Computed values

* Pb3Ba in R-3m, (0001) facet, 22.9 Å film: r²SCAN (remark: doubtful: it includes the strain energy of another functional's geometry) specific surface energy 0.39 J/m^2
* AlTaTiC in P-3m1, (11-20) facet, 6.2 Å film: SevenNet-l3i5 (machine-learned potential) specific surface energy 2.21 J/m^2
* ZnGaInO4 in R3m, (11-20) facet, 8.3 Å film: GGA-PBEsol specific surface energy 1.12 J/m^2
* C54 TiGe2, (001) facet, 11.0 Å film: PET-OMat-S (machine-learned potential) specific surface energy 1.33 J/m^2
* ZnPtZr4 in C2/m, (100) facet, 16.1 Å film: MACE-MPA-0 (machine-learned potential) (remark: doubtful: the cell's symmetry or starting geometry may have kept it from a lower structure) specific surface energy 1.91 J/m^2
* WSiC2 in P3m1, (11-20) facet, 6.2 Å film: optB86b-vdW (remark: doubtful: it includes the strain energy of another functional's geometry) specific surface energy 2.33 J/m^2
* NbTa2Ge6 in C222, (001) facet, 6.8 Å film: PET-OMAD-S (machine-learned potential) specific surface energy 1.81 J/m^2
* IrK4O4 in I4/m, (100) facet, 11.7 Å film: MACE-MPA-0+D3(BJ) (machine-learned potential) specific surface energy 0.68 J/m^2
* NbYO4 in P2_1, (100) facet, 10.4 Å film: MACE-MPA-0 (machine-learned potential) specific surface energy 0.85 J/m^2
* GaRu2P in P2_1, (100) facet, 14.3 Å film: LAK (remark: doubtful: it includes the strain energy of another functional's geometry) specific surface energy 1.81 J/m^2
* Ta in Im-3m, (111) facet, 4.7 Å film: GGA-PBE (remark: doubtful: it includes the strain energy of another functional's geometry) specific surface energy 2.74 J/m^2; vs experimental value: Ta (Im-3m): mean surface energy = 2.5 J/m² (solid-vapor, at the melting point)
* CrPdSb2 in P-3m1, (10-10) facet, 10.6 Å film: GGA-PBEsol specific surface energy 0.91 J/m^2
* Cd3SSe2 in Imm2, (100) facet, 4.3 Å film: GGA-PBEsol (remark: doubtful: it includes the strain energy of another functional's geometry) specific surface energy 0.38 J/m^2
* IrTiSi2 in P2_1/m, (001) facet, 12.0 Å film: r²SCAN specific surface energy 1.88 J/m^2
* TiLi2O3 in C2/c, (010) facet, 8.6 Å film: rigid-ion Morse (force field) specific surface energy 2.11 J/m^2
* Sc3AlN4 in R-3m, (11-20) surface, 7.8 Å film: DFT-LDA (remark: doubtful: it includes the strain energy of another functional's geometry) specific surface energy 3.10 J/m^2